Computed values

BEEF-vdW on rev-vdW-DF2 geometries gives an ordered monolayer of the thiol C8H18S (R-SH → RS* + H*, R = octyl, H* on a surface anion) on bare tetragonal SrTiO3(001), TiO2-ended (surface density 4.95 molecules per nm², 3 in each cell) (remark: this kind of calculation missed its lab check; such changes were mostly too negative; protons moved, so the layer isn't quite the equation's product) a coating-induced work function change Δφ from the vacuum level shift under flat-band conditions of -0.21 eV.

optB88-vdW on rev-vdW-DF2 geometries predicts that an ordered monolayer of the thiol C11H22S (R-SH → RS* + ½ H2, R = undec-10-enyl) on clean Ir(111) single-crystal surface (surface density 3.93 molecules per nm², 1 in each cell) (remark: this kind of calculation missed its lab check; such changes were mostly too negative; noisy by about 0.05 eV) has a change in work function after coating (Δφ) of -1.65 eV.

BEEF-vdW on rev-vdW-DF2 geometries predicts that an ordered monolayer of the thiol C10H5F17S (R-SH → RS* + H*, R = 1H,1H,2H,2H-perfluorodecyl, H* on a surface anion) on pristine α-Al2O3(1-102) (surface density 3.08 molecules per nm², 3 in each cell) (remark: this kind of calculation missed its lab check; such changes were mostly too negative) has a coating-induced work function change Δφ from the vacuum level shift under flat-band conditions of 1.24 eV.

rev-vdW-DF2 gives an ordered monolayer of the sulfonic acid C10H5F17O3S (R-SO3H → RSO3* + H*, R = 1H,1H,2H,2H-perfluorodecyl, H* on a surface anion) on adsorbate-free rutile-type SnO2(110) (surface density 2.33 molecules per nm², 1 in each cell) (remark: this kind of calculation missed its lab check; sensitive to the slab's thickness; such changes were mostly too negative) a coating-induced work function change Δφ from the vacuum level shift under flat-band conditions of -0.85 eV.